At the HSE06 level, Mo6PtNi (P4/mmm, tetragonal) shows an average DOS within approximately ±0.4 eV of the Fermi level of 0.680 states/eV per atom. According to r²SCAN+rVV10, NiAs-type PtSn (P63/mmc) has an average DOS within approximately ±0.4 eV of the Fermi level of 0.354 states/eV per atom. At the HSE06 level, a neutral Zr vacancy (site 3 of 3) in HfZr3 (Pmm2) (32-atom cell) shows an average DOS within approximately ±0.4 eV of the Fermi level of 0.664 states/eV per atom. According to LDA, a scandium dopant on a hafnium site in HfNbWC3 (P3m1, trigonal) (1 of 4 replaced) has an average DOS within approximately ±0.4 eV of the Fermi level of 0.280 states/eV per atom. According to HSE06, a gallium dopant on a zinc site in Ti3Zn2O (P4132, cubic) (1 of 8 replaced) has an average DOS within approximately ±0.4 eV of the Fermi level of 0.598 states/eV per atom. At the r²SCAN level, ordered Zr0.25Ti0.75Fe (P4/mmm, tetragonal) shows an average DOS within approximately ±0.4 eV of the Fermi level of 0.399 states/eV per atom. At the r²SCAN level, a zinc dopant on a silicon site (5-fold site) in CaBe2Ge2-type YIr2Si2 (Zn doping level: 25%) shows an average DOS within approximately ±0.4 eV of the Fermi level of 0.495 states/eV per atom. According to r²SCAN, LaMn2SiN (Cmcm) (remark: not the ground state) has an average DOS within approximately ±0.4 eV of the Fermi level of 0.660 states/eV per atom, a spin polarisation of the electronic states near the Fermi level of 15.25 % and a maximum site-projected spin moment of 2.396 μ_B. At the HSE06+D3(BJ) level, a selenium dopant on a sulfur site (next to 2 Mo and 1 Zr) in ordered ZrW0.5Mo0.5S4 (Pmm2, orthorhombic) (1 of 16 replaced) shows an average DOS within approximately ±0.4 eV of the Fermi level of 0.301 states/eV per atom. At the LDA level, Y substituting for Ba in Ba2CuO3 (Immm) (10% Y) shows an average DOS within approximately ±0.4 eV of the Fermi level of 0.179 states/eV per atom. At the HSEsol level, Sb substituting for Pt (next to 2 Cu and 10 Pt) in Pt7Cu (Fm-3m) (1 in 28) shows an average DOS within approximately ±0.4 eV of the Fermi level of 0.722 states/eV per atom. At the PBEsol level, a neutral vacant strontium site in Sr2ZnGa3Al4 (P-4m2, tetragonal) (40-atom host supercell) shows an average DOS within approximately ±0.4 eV of the Fermi level of 0.291 states/eV per atom. At the HSE06 level, a neutral vacant hafnium site (site 3 of 3) in Hf3TaNb3C7 (Cm, monoclinic) (42-atom host supercell) shows an average DOS within approximately ±0.4 eV of the Fermi level of 0.199 states/eV per atom. Experiment gives MnAl (τ, P4/mmm) an ordered moment of 1.94 μB (for Mn). According to BEEF-vdW, τ-MnAl (P4/mmm) has an average DOS within approximately ±0.4 eV of the Fermi level of 0.588 states/eV per atom, a spin polarisation of the electronic states near the Fermi level of -40.38 % and a maximum site-projected spin moment of 2.440 μ_B. At the r²SCAN level, a copper dopant on a germanium site in Cr3Ge (Pm-3n, cubic) (1 of 8 replaced) shows an average DOS within approximately ±0.4 eV of the Fermi level of 0.698 states/eV per atom. According to r²SCAN+rVV10, a vanadium dopant on a cadmium site in rock-salt CdO (1 of 16 replaced) (remark: doubtful: the run may have ended in a false, metastable or unconverged electronic or spin state) has an average DOS within approximately ±0.4 eV of the Fermi level of 0.153 states/eV per atom, a spin polarisation of the electronic states near the Fermi level of 82.87 %, a net spin magnetic moment per cell of 2.296 μ_B and a maximum site-projected spin moment of 1.936 μ_B.